At the DFT (r2SCAN) level, Ca2In (Pnma) shows a G-modulus of 18 GPa and a Young's modulus of 45 GPa. At the hybrid DFT (HSE06) level, Pb3Bi4O9 (R3) shows a cell volume per atom of 21 Å^3/atom. At the AMSET without the carriers' screening of phonons (r2SCAN's bands fitted to HSE06's, with spin-orbit coupling) level, molybdenum ditelluride (R-3m) (temperature: 600, bands: hse06, carriers: holes, doping: 19) shows a hole mobility at 600 K (AMSET) of 91 cm²/(V s), an AMSET-calculated p-type mobility at 600 K along the axis with the second-highest mobility of 135 cm²/(V s), a ratio of POP to total scattering rate for holes in the pristine crystal at T = 600 K of 88 %, a 1/τ_POP (holes, pure crystal, 600 K) of 15.3 per ps, a hole mobility at p = 10¹⁹ cm⁻³ and 600 K (AMSET) of 51 cm²/(V s) and a hole conductivity σ_p from AMSET (10¹⁹ holes/cm³, 600 K) of 82 S/cm. At the r2SCAN+rVV10 level, In4S5 (C2/m) shows a bulk modulus K of 57 GPa. According to r2SCAN+U, CuAlSiO4 (R-3) has a density of 3.61 g/cm³ and a ΔE vs. competing phases of 106 meV atom⁻¹. According to DFT (PBEsol), Ti5Si2C3 (R-3m) has a resistivity of a square wire of width 8 nm at 300 K of 25.3 uOhm cm. At the r2SCAN+rVV10 level, W2MoS6 (P3m1) shows a magnetic moment of 0.0 Bohr magnetons per atom. According to r2SCAN+rVV10, the NaCu5S3 (10-10) surface (P6322) has a surface formation energy of 0.6 J/m². According to DFT (r2SCAN), HfSi2O6 (C2) has a static k value of 5. At the r2SCANh level, Ag3CuZnBeSi2Se7S (P1) shows a formation energy of -0.5 eV atom⁻¹. According to r2SCAN+U, Ba2NdFeO6 (Fm-3m) has a cell volume per atom of 15 Å^3/atom. According to DFT (r2SCAN), LuInS2 (R-3m) has a magnetic moment of 0.0 Bohr magnetons per atom. At the r2SCAN+rVV10 level, Bi3O4F2 (P42/mnm) shows a density of 7.92 g/cm³, a ΔE vs. competing phases of 190 meV atom⁻¹, an E_coh per atom of 3.86 eV atom⁻¹ and a DOS(E_F) of 0.34 per eV per atom. According to r2SCAN+rVV10, La3YSb4Te4 (Cm) has a density of 6.84 g/cm³, a ΔE vs. competing phases of 10 meV atom⁻¹, an E_coh per atom of 4.63 eV atom⁻¹ and a DOS(E_F) of 0.08 per eV per atom. At the DFT (r2SCAN) level, U2Fe2C3 (C2/m) shows a daylight transmittance at a film thickness of 10 nm of 22 %, a −Re(ε)/Im(ε) at a wavelength of 633 nm of 0.04, a reflectance R at λ = 633 nm of 58 %, a variation of reflectance R with polarisation at 633 nm of 6 points, an average interband ε_2 from 800 to 2500 nm of 46.4 and an average 700–1350 nm optical absorption per particle volume for a small spherical nanoparticle in water of 3.6 μm² per μm³. According to Boltzmann equation in r2SCAN, β-potassium silanide (temperature: 300) has a κ_l,avg at T = 300 K (r²SCAN) of 1.63 W/m-K, a smallest principal value of the lattice thermal conductivity tensor at 300 K from the Boltzmann transport equation with r²SCAN of 1.47 W/m-K, a ratio of maximum to minimum directional lattice thermal conductivity at 300 K from the Boltzmann transport equation with the r2SCAN functional of 1.19, a mean ratio of phonon line width to phonon frequency at 300 K (DFT-BTE, r2SCAN) of 7.80 % and a relative coherence contribution to the lattice thermal conductivity at 300 K (BTE, r2SCAN) of 18.55 %. According to hybrid DFT (HSE06), Ho2O2(SO4) (C2/c) (remark: 4f levels left out) has a theoretical energy gap of 7.1 eV. According to an optimally tuned hybrid with spin-orbit coupling, MgZnSi2P4 (P21) has a theoretical energy gap of 2.4 eV. At the r2SCAN+rVV10 level, the CsW(O2)F5 (111) surface (C2) shows a surface formation energy of 0.2 J/m². At the hybrid DFT (HSE06) level, Mg2CrH6 (C2/c) shows a theoretical direct gap E_g^dir of 1.45 eV. According to r2SCAN+U, iron antimonate (I41md) has a magnetic moment of 0.0 Bohr magnetons per atom. According to r2SCAN+rVV10, BiSbTe (P3m1) has a formation energy of -0.1 eV atom⁻¹. At the DFT (r2SCAN) level, the BaPd2Sb2 (101) surface (P4/nmm) shows a workfunction of 2.9 eV. According to DFT (PBEsol), NaSc2ZrO2N2 (R-3m) (wavelength: 633, thickness: 10) has a variation of reflectance R with polarisation at 633 nm of 36 points. According to DFT (r2SCAN), HfNbC2 (P63/mmc) has a TD-DFT optical penetration depth δ_p at λ = 30.4 nm of 7.2 nm, a TD-DFT optical penetration depth δ_p at λ = 58.4 nm of 7.3 nm, a 30.4 nm reflectivity calculated with time-dependent DFT of 2.75 % and a 58.4 nm reflectivity calculated with time-dependent DFT of 29.4 %. At the DFT (r2SCAN) level, Li3Ag2F4 (P-3m1) shows a formation energy of -2.4 eV atom⁻¹. At the r2SCANh level, BaTiOF4 (Cc) (remark: without LO-TO splitting) shows a maximum zone-center phonon frequency (no LO-TO splitting) of 919 cm^-1. According to r2SCAN+rVV10, SbAsO4 (P21/m) has a formation energy of -1.4 eV atom⁻¹. According to PBE0, ThHf2O6 (C2/m) has a static k value of 17. At the DFT (r2SCAN) level, ordered GaSb0.8P0.2 (I-4) (temperature: 300) shows a lattice thermal conductivity along the most conductive direction at 300 K (BTE, r2SCAN) of 18.96 W/m-K, a mean κ_lat at 300 K with no phonon–isotope scattering (r2SCAN phonon BTE) of 19.05 W/m-K, a 4ph scattering rate Γ_4ph normalised by the total rate for heat-carrying modes at 300 K (BTE with r2SCAN force constants) of 10.3 %, a phonon MFP at 50% of cumulative κ_L at 300 K from the Boltzmann transport equation with r2SCAN of 395.1 nm, a κ_lat along the a axis at 300 K from the phonon Boltzmann equation in r2SCAN of 18.96 W/m-K and a component of the lattice thermal conductivity tensor along b at 300 K (DFT-r2SCAN, BTE) of 18.96 W/m-K. At the DFT (r2SCAN) level, LaGaN2 (P4/nmm) shows a magnetic moment of 0.0 Bohr magnetons per atom. According to DFT (r2SCAN), NaLi2C12 (P6/mmm) has a magnetic moment of 0.0 Bohr magnetons per atom.